Formula	Space group	Case	Functional	Remark	Result	lab value
rock-salt GaN	Fm-3m	+1.5% biaxial strain in the (110) plane, other dimensions held	r²SCAN+rVV10	-	energy relative to the unstrained cell 7.954 meV/atom; mean in-plane stress, positive in tension 8.811 GPa	-
YGeNO2	Imma	-	LDA	doubtful: it includes the strain energy of another functional's geometry	formation energy -2.2 eV per atom	-
tetragonal LiAgMoO₄	I-4	-	DD-RSH-CAM	-	calculated band gap 6.1 eV	-
orthorhombic K₄Au₂PBi	Amm2	+2% uniaxial deformation along [100]	PBEsol	-	energy relative to the unstrained cell 0.351 meV/atom; uniaxial stress, positive in tension 0.198 GPa	-
tetragonal RuRhCo₂Al₄	I4/mmm	-	SevenNet-l3i5 (machine-learned potential)	-	shear modulus (Hill average) 81.78 GPa; Young's modulus (Hill average) 216.1 GPa; elastic constant C11 318.5 GPa; elastic constant C12 133.4 GPa; elastic constant C13 157.7 GPa; elastic constant C33 282.2 GPa	-
Zr3Co8In	P3m1	no spin	HSE06	-	density of states within about 0.4 eV of the Fermi level 0.682 states/eV per atom	-
tetragonal MnRh₅Cu₂	I4/mmm	-	r²SCAN+rVV10	doubtful: it includes the strain energy of another functional's geometry	formation energy -0.1 eV per atom	-
triclinic MgCdCoAs₂O₈	P1	(001) biaxial strain, ε = +1.6%	r2SCAN	doubtful: the result may have an error that comes from the set-up or the analysis	mean electron effective mass 0.46 electron masses	-
BaSrLaBiO6	Cm	-	LDA	-	calculated band gap 2.2 eV	-
SrMoO4	I41/amd	-	B3PW91	-	calculated band gap 5.9 eV	-
R-phase BFO	-	[0001], [11-20] shear strain component = +5.4%	HSE06	-	net magnetic moment 0.0 μB per atom	BiFeO3 (perovskite): saturation moment per atom = 0.01 μB (in a saturating field, 5 K, weak ferromagnetism of canted antiferromagnet, epitaxial film, SQUID magnetometry)
monoclinic C₆H₁₈Si₂Te	C2/c	-	PBEsol+D3(BJ)	-	mean electron effective mass 0.77 electron masses	-